At the DFT-r2SCAN level, TiPd₇Cu₄ in #164 shows an average Bader volume of Ti of 9.0 Å³, an average Bader volume of Pd of 16.1 Å³ and an average Bader volume of Cu of 11.3 Å³.
According to DFT-r2SCAN, La8Si5Bi in I-4 has an average Bader volume of La of 25.0 Å³, an average Bader volume of Si of 35.6 Å³ and an average Bader volume of Bi of 42.0 Å³.
According to DFT-r2SCAN, SrMgZn₂Ge₂ in #164 has an average Bader volume of Sr of 19.8 Å³, an average Bader volume of Mg of 6.5 Å³, an average Bader volume of Zn of 19.3 Å³ and an average Bader volume of Ge of 29.9 Å³.
At the DFT-r2SCAN level, Na6WN4 in P63mc shows an average Bader volume of Na of 9.4 Å³, an average Bader volume of W of 12.2 Å³ and an average Bader volume of N of 23.2 Å³.